{"compound": "OSG network (SiCOH) of composition Si₂₇C₁₈O₄₅H₅₄ with 1.5 silicon atoms per CH3 group", "system": "reaction Si-CH3 + H2 → Si-H + CH4 of one molecule with one Si-CH3 bond, at one 1.83 Å bond picked as typical, with the attacked Si bonded to 3 O and 1 C, and the leaving C to 3 H and 1 Si at angles of 109°, 111° and 112° to the bond", "method": "r²SCAN+rVV10", "remark": "barely checked against measurements; the glass is a bond-switching model; other bonds change too; probably about 0.2 eV too low, to judge by coupled cluster on molecules", "energy of the transition state with respect to the separated reactants (free molecule and glass) [eV]": 2.97, "activation energy relative to the molecule's lowest-energy state next to the bond [eV]": 3.01}
{"compound": "amorphous Si3N4 with 4.3 NH2 and 4.3 NH per nm²", "system": "reaction MoO2Br2 → MoO2Br2* (in which the surface's Si-N bond parts) at a full inhibitor layer of acetic acid (bound by AcOH + NH2* → C2H3O2* + NH3; 4.3 per nm²), less one molecule per cell,, 1.16 nm² cell", "method": "optB88-vdW//r²SCAN+rVV10", "remark": "not checked against measurements; its edge-sharing tetrahedra may be unusually reactive; one patch of a glass that a learned potential made; the slab has a lower form", "energy of the transition state with respect to the separated reactants [eV]": -0.30, "energy barrier with respect to the adsorbed state [eV]": 1.01, "ΔE_TS = E_TS(with inhibitor) − E_TS(without inhibitor), best site on each surface [eV]": -0.02, "energy of the adsorbed products relative to the separated reactants [eV]": -1.28}
{"compound": "amorphous SiO₂ with 4.1 OH/nm²", "system": "reaction O-[C5H15N2Si]* + MoCl5 → O-MoCl4* + [C5H15N2Si]Cl at a full inhibitor layer of tris(dimethylamino)(methyl)silane (bound by SiMe(NMe2)3 + H* → SiC5H15N2* + C2H7N; 1.4 per nm²), less one molecule per cell,, 1.45 nm² cell", "method": "rev-vdW-DF2//r²SCAN+rVV10", "remark": "not checked against measurements; one patch of a glass that a learned potential made; the slab has a lower form", "energy of the transition state with respect to the separated reactants [eV]": 1.82, "energy barrier with respect to the adsorbed state [eV]": 2.94, "energy of the adsorbed products relative to the separated reactants [eV]": -0.13, "ΔE_rxn (separated reactants → separated products) [eV]": 0.44}
{"compound": "clean Si(001)-2×1, with one Sb atom in the nearest like top site that isn't bonded to the site", "system": "reaction PH3(g) → PH2* + H* (dissociative adsorption) at the two atoms of one dimer (bare Si and bare Si), 2.36 nm² cell", "method": "HSE06-D3(BJ)//r²SCAN+rVV10", "remark": "r2SCAN+rVV10 missed its lab check on barriers", "E_TS − E(separated reactants) [eV]": -0.64, "reverse activation barrier E_a(rev) [eV]": 1.86}
{"compound": "clean W(110) surface", "system": "reaction MoO2(acac)2 → C10H13MoO6* + H* (by C-H scission; MoO2(acac)2 = bis(acetylacetonato)dioxomolybdenum) at a full inhibitor layer of aniline (bound by aniline → C6H6N* + ½ H2; 2.0 per nm²), 1.48 nm² cell", "method": "r²SCAN+rVV10", "remark": "not checked against measurements", "energy of the transition state with respect to the separated reactants [eV]": -2.81, "energy barrier with respect to the adsorbed state [eV]": 1.73, "ΔE_TS = E_TS(with inhibitor) − E_TS(without inhibitor), best site on each surface [eV]": 3.49, "energy of the adsorbed products relative to the separated reactants [eV]": -4.36}
{"compound": "a-CaMgSi₂O₆", "system": "reaction Ca-O + H2O → Ca-OH + H-O of one molecule with one Ca-O bond, at one 2.45 Å bond picked for a low transition state and for a low product, with the attacked Ca bonded to 5 O, and the leaving O to 1 Si, 1 Mg and 1 Ca at angles of 98° and 137° to the bond", "method": "rev-vdW-DF2 on r²SCAN+rVV10 geometries", "remark": "barely checked against measurements; a learned potential made the glass; other bonds change too; probably about 0.2 eV too low, to judge by coupled cluster on molecules; the search is unsure in glasses with a metal", "energy of the transition state with respect to the separated reactants (free molecule and glass) [eV]": -0.25, "activation energy relative to the molecule's lowest-energy state next to the bond [eV]": 0.23}
{"compound": "amorphous HfO₂ with 6.7 OH/nm²", "system": "reaction [C4H10O3P]H* + Hf(NMe2)4 → [C4H10O3P]Hf(NMe2)3* + HNMe2 (Hf(NMe2)4 = tetrakis(dimethylamido)hafnium) at a full inhibitor layer of butylphosphonic acid (bound by BuPO3H2 + OH* → PC4H10O3* + H2O; 3.3 per nm²), 1.19 nm² cell", "method": "optB88-vdW//r²SCAN+rVV10", "remark": "not checked against measurements; from a constrained structure, not a true saddle; one patch of a glass that a learned potential made; the top may be a constrained point on the way into the layer", "energy of the transition state with respect to the separated reactants [eV]": -0.74}
{"compound": "bare Mo(110)", "system": "reaction GaMe3 → GaMe2* + Me* (GaMe3 = trimethylgallium) at a full inhibitor layer of (dimethylamino)trimethylsilane (bound by SiMe3(NMe2) → SiC5H14N* + ½ H2; 2.0 per nm²), less one molecule per cell,, 1.54 nm² cell", "method": "optB88-vdW//r²SCAN+rVV10", "remark": "not checked against measurements; from a constrained structure, not a true saddle; the true top may be higher", "energy of the transition state with respect to the separated reactants [eV]": -1.50, "energy barrier with respect to the adsorbed state [eV]": 0.18}
{"compound": "clean Ru(0001) surface", "system": "reaction [C5H14NSi]* + Ru(EtCp)2 → EtCp* + [C5H14NSi]Ru(EtCp)* (Ru(EtCp)2 = bis(ethylcyclopentadienyl)ruthenium) at a full inhibitor layer of (dimethylamino)trimethylsilane (bound by SiMe3(NMe2) → SiC5H14N* + ½ H2; 1.9 per nm²), 1.57 nm² cell", "method": "optB88-vdW//r²SCAN+rVV10", "remark": "not checked against measurements; from a constrained structure, not a true saddle", "energy of the transition state with respect to the separated reactants [eV]": 4.07, "energy barrier with respect to the adsorbed state [eV]": 4.90}
{"compound": "amorphous Al₂O₃ with 7.2 OH/nm²", "system": "reaction W(CO)6 → W(CO)5* + CO at a full inhibitor layer of (dimethylamino)trimethylsilane (bound by SiMe3(NMe2) + H* → SiC3H9* + C2H7N; 2.7 per nm²), 1.11 nm² cell", "method": "r²SCAN+rVV10", "remark": "not checked against measurements; one patch of a glass that a learned potential made; the slab has a lower form", "energy of the transition state with respect to the separated reactants [eV]": 2.24, "energy barrier with respect to the adsorbed state [eV]": 2.87, "ΔE_TS = E_TS(with inhibitor) − E_TS(without inhibitor), best site on each surface [eV]": 1.71, "energy of the adsorbed products relative to the separated reactants [eV]": 2.00, "ΔE_rxn (separated reactants → separated products) [eV]": 1.35}
{"compound": "Si₅₂N₅₆H₁₆ supercell representing Si-rich amorphous SiN:H with 13 at% H", "system": "reaction Si-Si + HF → Si-F + H-Si of one molecule with one Si-Si bond, lowest found in a search over such bonds", "method": "r²SCAN on r²SCAN+rVV10 geometries", "remark": "barely checked against measurements; the glass is a bond-switching model; probably about 0.2 eV too low, to judge by coupled cluster on molecules", "energy of the transition state with respect to the separated reactants (free molecule and glass) [eV]": 0.36}
{"compound": "clean TiN(100) surface", "system": "reaction Ru(EtCp)2 → C14H17Ru* + H* (by C-H scission, on the surface's metal atoms; Ru(EtCp)2 = bis(ethylcyclopentadienyl)ruthenium) at a full inhibitor layer of hexanethiol (bound by HexSH → C6H13S* + ½ H2; 5.6 per nm²), less one molecule per cell,, 1.78 nm² cell", "method": "rev-vdW-DF2//r²SCAN+rVV10", "remark": "not checked against measurements; from a constrained structure, not a true saddle", "energy of the transition state with respect to the separated reactants [eV]": 2.95, "energy barrier with respect to the adsorbed state [eV]": 3.51, "ΔE_TS = E_TS(with inhibitor) − E_TS(without inhibitor), best site on each surface [eV]": 2.46}
{"compound": "B/P co-doped amorphous silica (3 B and 2 P per 14 Si, Si₂₈B₆P₄O₇₅ supercell)", "system": "reaction P-O + H2 → P-H + H-O of one molecule with one P-O bond, at one 1.57 Å bond picked for a low product, with the attacked P bonded to 4 O, and the leaving O to 1 P and 1 Si at an angle of 163° to the bond", "method": "PBE0-D3(BJ) on r²SCAN+rVV10 geometries", "remark": "barely checked against measurements; the glass is a bond-switching model; probably about 0.2 eV too low, to judge by coupled cluster on molecules; the highest of 2 saddles; the H passes by way of another atom; a higher saddle may lie on the way", "energy of the transition state with respect to the separated reactants (free molecule and glass) [eV]": 2.16, "activation energy relative to the molecule's lowest-energy state next to the bond [eV]": 2.27}
{"compound": "organosilicate glass (SiCOH) with one methyl group to each Si (modelled as Si22C22O33H66)", "system": "reaction Si-O + H2 → Si-H + H-O of one molecule with one Si-O bond, at one 1.64 Å bond picked as typical, with the attacked Si bonded to 2 O and 2 C, and the leaving O to 2 Si at an angle of 149° to the bond", "method": "r²SCAN+rVV10", "remark": "barely checked against measurements; the glass is a bond-switching model; probably about 0.2 eV too low, to judge by coupled cluster on molecules", "energy of the transition state with respect to the separated reactants (free molecule and glass) [eV]": 2.71, "activation energy relative to the molecule's lowest-energy state next to the bond [eV]": 2.68}
{"compound": "amorphous InGaZnO₄ with 6.9 OH/nm²", "system": "reaction O-H* + HfCl4 → O-HfCl3* + HCl at a full inhibitor layer of aniline (bound by aniline + OH* → C6H6N* + H2O; 4.3 per nm²), less one molecule per cell,, 1.16 nm² cell", "method": "rev-vdW-DF2//r²SCAN+rVV10", "remark": "not checked against measurements; from a constrained structure, not a true saddle; one patch of a glass that a learned potential made; the slab has a lower form", "energy of the transition state with respect to the separated reactants [eV]": -0.13, "energy barrier with respect to the adsorbed state [eV]": 0.91, "ΔE_TS = E_TS(with inhibitor) − E_TS(without inhibitor), best site on each surface [eV]": 1.31}
{"compound": "non-crystalline SiOCN with 11 atom % H (represented by Si₄₀O₄₀N₁₈C₁₀H₁₄)", "system": "reaction Si-C + NH3 → Si-NH2 + H-C of one molecule with one Si-C bond, mean over 3 typical bonds", "method": "PBE0-D3(BJ) on r²SCAN+rVV10 geometries", "remark": "barely checked against measurements; the glass is a bond-switching model; probably about 0.2 eV too low, to judge by coupled cluster on molecules", "energy of the transition state with respect to the separated reactants (free molecule and glass) [eV]": 2.23}
{"compound": "clean Cu(111) surface", "system": "reaction [C4H10N]* + HfCl4 → Cl* + [C4H10N]HfCl3 at a full inhibitor layer of butylamine (bound by BuNH2 → C4H10N* + ½ H2; 6.1 per nm²), 1.48 nm² cell", "method": "rev-vdW-DF2//r²SCAN+rVV10", "remark": "not checked against measurements; from a constrained structure, not a true saddle", "energy of the transition state with respect to the separated reactants [eV]": 2.55, "energy barrier with respect to the adsorbed state [eV]": 2.81}
{"compound": "Cu2O(100) with 5.6 bridging OH per nm² (a model of copper's native oxide)", "system": "reaction O-H* + Ru(tmm)(CO)3 → O-Ru(CO)3(tmm·H)* (Ru(tmm)(CO)3 = tricarbonyl(trimethylenemethane)ruthenium) at a full inhibitor layer of aniline (bound by aniline + OH* → C6H6N* + H2O; 4.2 per nm²), 1.43 nm² cell", "method": "rev-vdW-DF2//r²SCAN+rVV10", "remark": "not checked against measurements; from a constrained structure, not a true saddle", "energy of the transition state with respect to the separated reactants [eV]": 3.86, "energy barrier with respect to the adsorbed state [eV]": 4.30, "ΔE_TS = E_TS(with inhibitor) − E_TS(without inhibitor), best site on each surface [eV]": 3.47}
{"compound": "amorphous hydrogenated silicon carbide (a-SiC:H) containing 42 at.% hydrogen (Si₄₀C₄₄H₆₀ model)", "system": "reaction Si-CH3 + H2 → Si-H + CH4 of one molecule with one Si-CH3 bond, at one 1.88 Å bond picked for a low transition state and for a low product, with the attacked Si bonded to 2 C and 2 Si, and the leaving C to 3 H and 1 Si at angles of 108°, 109° and 114° to the bond", "method": "PBE0-D3(BJ) on r²SCAN+rVV10 geometries", "remark": "barely checked against measurements; the glass is a bond-switching model; other bonds change too; probably about 0.2 eV too low, to judge by coupled cluster on molecules", "energy of the transition state with respect to the separated reactants (free molecule and glass) [eV]": 2.60, "activation energy relative to the molecule's lowest-energy state next to the bond [eV]": 2.13}
{"compound": "hydroxylated wurtzite ZnO(0001), with 5.6 bridging OH per nm²", "system": "reaction Hf(NMe2)4 → Hf(NMe2)3* + NMe2* (with further changes of bonds; Hf(NMe2)4 = tetrakis(dimethylamido)hafnium), 1.08 nm² cell", "method": "HSE06-D3(BJ)//r²SCAN+rVV10", "remark": "r2SCAN+rVV10 missed its lab check on barriers; crowded by its periodic images; the polar slab has an unscreened field; the saddle may be that of another motion", "energy of the transition state with respect to the separated reactants [eV]": -3.07}
{"compound": "phosphosilicate glass with one P to eight Si (modelled as Si32P4O74)", "system": "reaction P-O + H2O → P-OH + H-O of one molecule with one P-O bond, at one 1.54 Å bond picked as typical, with the attacked P bonded to 4 O, and the leaving O to 1 P and 1 Si at an angle of 157° to the bond", "method": "rev-vdW-DF2 on r²SCAN+rVV10 geometries", "remark": "barely checked against measurements; the glass is a bond-switching model; probably about 0.2 eV too low, to judge by coupled cluster on molecules; the highest of 2 saddles; the H passes by way of another atom; a higher saddle may lie on the way", "energy of the transition state with respect to the separated reactants (free molecule and glass) [eV]": 1.16}
{"compound": "hydroxylated m-ZrO₂(1̄11) surface (4.5 bridging OH/nm²)", "system": "reaction O-H* + Ru(tmm)(CO)3 → O-Ru(CO)3(tmm·H)* (Ru(tmm)(CO)3 = tricarbonyl(trimethylenemethane)ruthenium) at a full inhibitor layer of bis(dimethylamino)dimethylsilane (bound by SiMe2(NMe2)2 + H* → SiC4H12N* + C2H7N; 2.3 per nm²), 1.33 nm² cell", "method": "rev-vdW-DF2//r²SCAN+rVV10", "remark": "not checked against measurements; from a constrained structure, not a true saddle; other bonds change too; the reference layer relaxed to a lower form", "energy of the transition state with respect to the separated reactants [eV]": 4.30, "energy barrier with respect to the adsorbed state [eV]": 4.62, "ΔE_TS = E_TS(with inhibitor) − E_TS(without inhibitor), best site on each surface [eV]": 3.91}
{"compound": "H-terminated GaN(0001)", "system": "reaction SiH2(g) + H* → SiH3* (insertion in a surface bond) at a surface Ga atom, H on three top atoms in four, 1.05 nm² cell", "method": "r²SCAN+rVV10", "remark": "not checked against measurements; a structure isn't fully relaxed", "E_TS − E(separated reactants) [eV]": -1.45}